First-principles data

According to transition-state theory on rev-vdW-DF2//r2SCAN+rVV10, RuO4 adsorbed on a full inhibitor layer of hexafluoroacetylacetone (enol) (bound by Hhfac → C5HO2F6* + ½ H2; 2.5 per nm²), less one molecule per cell, on pristine Ru(0001) (at a gas pressure of 10 Pa, in a 1.57 nm² simulation cell) (remark: not checked against measurements; with estimated vibrations) has a log10 of the equilibrium fractional coverage by the intact molecule, ignoring reactions (250 °C) of 0.0.

According to transition-state theory on r2SCAN+rVV10, MoO2Cl2 adsorbed on bare TiC(100) slab (at a gas pressure of 10 Pa, in a 1.21 nm² simulation cell) (remark: not checked against measurements) has a log10 of the equilibrium fractional coverage by the intact molecule, ignoring reactions (250 °C) of 0.0.

At the transition-state theory on r2SCAN+rVV10 level, hexafluoroacetylacetone (enol) adsorbed on pristine Cu(111) (at a gas pressure of 10 Pa, in a 0.88 nm² simulation cell) shows a log10 of the equilibrium fractional coverage by the intact molecule, ignoring reactions (250 °C) of -6.5.

According to transition-state theory on rev-vdW-DF2//r2SCAN+rVV10, NH3 adsorbed on a full inhibitor layer of acetic acid (bound by AcOH + OH* → C2H3O2* + H2O; 0.7 per nm²) on methylated a-SiO2 slab modeling SiOCH, bearing 2.8 Si-CH3 groups and 1.4 OH groups per nm² (at a gas pressure of 10 Pa, in a 1.45 nm² simulation cell) (remark: r2SCAN+rVV10 missed its lab check on layers' densities and losses; one patch of a glass that a learned potential made; the slab may have a lower form) has a log10 of the equilibrium fractional coverage by the intact molecule, ignoring reactions (250 °C) of -10.2.

At the transition-state theory on r2SCAN+rVV10 level, tetrakis(tert-butoxo)hafnium adsorbed on a full inhibitor layer of butanal (bound by butanal → C4H7O* + ½ H2; 4.0 per nm²) on bare W(110) (1.48 nm² cell, gas at 10 Pa) (remark: not checked against measurements; with estimated vibrations) shows a log10 of the equilibrium fractional coverage by the intact molecule, ignoring reactions (250 °C) of -10.3.

According to transition-state theory on rev-vdW-DF2//r2SCAN+rVV10, SiHCl3 adsorbed on 2×1 reconstruction of the Si0.5Ge0.5 (100) surface terminated with one hydrogen per dimerized atom (at a gas pressure of 10 Pa, in a 1.22 nm² simulation cell) (remark: not checked against measurements; one random arrangement of the alloy) has a log10 of the equilibrium fractional coverage by the intact molecule, ignoring reactions (250 °C) of -9.7.

According to transition-state theory on HSE06-D3(BJ)//r2SCAN+rVV10, bis(cyclopentadienyl)dihydridomolybdenum adsorbed on H/Si(100)-(2×1) at one H per dimer atom (at a gas pressure of 10 Pa, in a 1.18 nm² simulation cell) (remark: not checked against measurements) has a log10 of the equilibrium fractional coverage by the intact molecule, ignoring reactions (250 °C) of -7.7.

At the transition-state theory on HSE06-D3(BJ)//r2SCAN+rVV10 level, tricarbonyl(cycloheptatriene)molybdenum adsorbed on β-Si3N4(0001) with 6.0 OH and 6.0 NH per nm² (1.50 nm² cell, gas at 10 Pa) (remark: not checked against measurements; the slab has a lower form) shows a log10 of the equilibrium fractional coverage by the intact molecule, ignoring reactions (250 °C) of -7.1.